First-principles data

crystal  symmetry  system  functional  result
InB3N4  Imm2  at 3 GPa  r2SCAN+rVV10  density of states within about 0.2 eV of the Fermi level 0.035 states/eV per atom
Ga2AlInN2As2  P3m1  -  RPBE+D3  density of states within about 0.2 eV of the Fermi level 0.182 states/eV per atom
MoVTe₄  P-6m2  -  PBEsol  density of states within about 0.2 eV of the Fermi level 0.252 states/eV per atom; spin polarisation near the Fermi level -28.19 %; largest spin moment on one atom 1.000 μB
VMo₃N₄  P-3m1  +2% biaxial strain in the (0001) plane  PBEsol  density of states within about 0.2 eV of the Fermi level 0.436 states/eV per atom; energy relative to the unstrained cell 15.75 meV/atom; mean in-plane stress, positive in tension 13.11 GPa